Computed values

NbWS$_4$ [No. 187], (0001) biaxial strain, ε$_∥$ = +3% / PBE+D3(BJ) / cell parameter a 3.324 Å / c-axis lattice parameter 11.93 Å